DFT-r2SCAN predicts that an O atom (bonded to 1 In and 2 Ga; 2.87 Å from the defect) at an O vacancy holding two H (charge +2; as one H on metal and a hydroxyl; the missing O was bonded to 2 Ga and 1 Zn; nearest metals Ga at 1.9 Å, Ga at 1.9 Å, Zn at 2.6 Å, In at 3.6 Å and Ga at 3.8 Å) in amorphous InGaZnO4 with a low mass density of 5.24 g cm⁻³ (remark: not checked against measurements; a learned potential made the glass; without the cell's charged background, about 0.2 eV higher per unit of positive charge; with the core hole its sign may differ) has an initial-state O 1s binding energy relative to the average for oxygen in the defect-free film of -0.06 eV and an O 1s binding energy shift in the initial-state approximation, relative to the same atom without the defect of -0.25 eV.